First-principles data

When gaseous N2 (name: nitrogen) is calculated with G0W0@ωB97X-D3(BJ)//ωB97X-D3(BJ) (remark: not checked against measurements), the binding energy of the occupied level numbered 4 from the HOMO, degenerate sets counted once is 34.9 eV.
When gaseous BBr (name: boron monobromide) is calculated with G0W0@ωB97X-D3(BJ)//ωB97X-D3(BJ) (remark: not checked against measurements), the binding energy of the occupied level numbered 4 from the HOMO, degenerate sets counted once is 25.6 eV.